Task: estimate the r2SCAN meta-GGA result for a (100) slab of cubic Hf20Zr6CoC27 (Fm-3m) (NM calculation).
Answer: surface energy 1.77 J/m²

Q: What does r2SCAN meta-GGA give for a (01-15) slab of rhombohedral ScZrO3 (R32)?
A: The work function is 3.20 eV.

Task: estimate the r2SCAN meta-GGA result for orthorhombic MoO2 (Pnma) (NM calculation).
Answer: density 6.28 g/cm³, cohesive energy 5.77 eV/atom and states at Fermi level 0.022 per eV per atom
In the lab, MoO2 (P21/c) shows a density of 6.47 g/cm³ (given as specific gravity) and a cohesive energy of 6.03 eV per atom (atomization enthalpy at 298 K, from measured heats, thermochemical cycle).

Q: What does r2SCAN+rVV10 give for Ge2MoO7 (P21)?
A: The formation energy is -1.94 eV per atom.

Q: What does r2SCAN meta-GGA give for tetragonal MnCo2As (I-4)?
A: The shear modulus is 56 GPa and the Young's modulus is 149 GPa.

Q: What does r2SCAN meta-GGA give for orthorhombic VNi3 (Pmmn)?
A: The density is 8.68 g/cm³, the cohesive energy is 4.88 eV/atom and the states at Fermi level is 0.792 per eV per atom.

Q: What does r2SCAN+U with spin-orbit coupling give for monoclinic Mn2Fe2OsF15 (C2/c)?
A: The canting angle is 0.04 ° and the weak moment per magnetic atom is 0.132 μB.

Task: estimate the HSE06 hybrid DFT result for cubic Rb3NbTe4 (I-43m).
Answer: computed least direct gap 1.74 eV

Q: What does r2SCAN meta-GGA give for triclinic MgCdSi (P1)?
A: The computed band gap is 0.00 eV.

Task: estimate the r2SCAN meta-GGA result for orthorhombic Li2Co2Rh2Ga5 (Cmcm).
Answer: shear modulus 45 GPa and Young's modulus 121 GPa

Q: What does r2SCAN meta-GGA give for cubic ordered W0.25Mo0.75 (Fm-3m)?
A: The formation energy is 0.00 eV per atom.

Q: What does r2SCAN meta-GGA give for a (011) slab of orthorhombic NbNiSi (Cmcm)?
A: The surface energy is 2.77 J/m².

Task: estimate the HSE06 fit to orders result for T-La2CuO4 (I4/mmm) (transition: Néel).
Answer: mean-field Néel temperature by the fit to orders in HSE06 632 K, Curie-Weiss temperature by the fit to orders in HSE06 -781 K, magnon bandwidth by the fit to orders in HSE06 329 meV and magnon speed by the fit to orders in HSE06 122.4 km/s

Q: What does r2SCAN+rVV10 give for triclinic Hf2MoO7 (P-1)?
A: The density is 7.70 g/cm³, the energy above competing phases is 83 meV/atom and the cohesive energy is 7.01 eV/atom.

Q: What does r2SCAN meta-GGA give for a (321) slab of tetragonal Co3Si5 (I4/m)?
A: The surface energy is 1.90 J/m².

Task: estimate the r2SCAN meta-GGA result for Ta3Fe2Si (C2/m).
Answer: volume 14.4 Å³ per atom